Simulation summary

transition-state theory on ωB97M-V//r²SCAN+rVV10 run on amorphous SiO₂ surface with an OH density of 4.1 nm⁻², reaction Ru(tmm)(CO)3 → Ru(tmm)(CO)2* + CO (Ru(tmm)(CO)3 = tricarbonyl(trimethylenemethane)ruthenium) at a full inhibitor layer of trimethoxy(propyl)silane (bound by Si(nPr)(OMe)3 + H* → SiC5H13O2* + CH4O; 2.8 per nm²), 1.45 nm² cell, gas at 10 Pa (remark: not checked against measurements; a structure isn't fully relaxed; from a constrained structure, not a true saddle; one patch of a glass that a learned potential made; the final products' energy is unknown; the slab has a lower form; with estimated vibrations) finished: base-10 logarithm of the per-site net rate in s⁻¹ at 150 °C, assuming no competing reactions = -72.0, base-10 logarithm of the per-site net rate in s⁻¹ at 250 °C, assuming no competing reactions = -58.6, base-10 logarithm of the per-site net rate in s⁻¹ at 350 °C, assuming no competing reactions = -49.4
transition-state theory on rev-vdW-DF2//r²SCAN+rVV10 run on TiN (100), bare, reaction [C4H7O]* + MoOCl4 → Cl* + [C4H7O]MoOCl3* at a full inhibitor layer of butanal (bound by butanal → C4H7O* + ½ H2; 5.6 per nm²), 1.78 nm² cell, gas at 10 Pa (remark: not checked against measurements; each molecule is taken to wait as the bound ion; no saddle was found; the adsorbed precursor is ionized, so this holds only at about one per cell; the product can fall back, so it assumes a further step that takes 1 s; the products lie above the transition state; with estimated vibrations) finished: base-10 logarithm of the per-site net rate in s⁻¹ at 250 °C, assuming no competing reactions = -12.4, base-10 logarithm of the per-site net rate in s⁻¹ at 400 °C, assuming no competing reactions = -12.9, base-10 logarithm of the per-site net rate in s⁻¹ at 550 °C, assuming no competing reactions = -13.3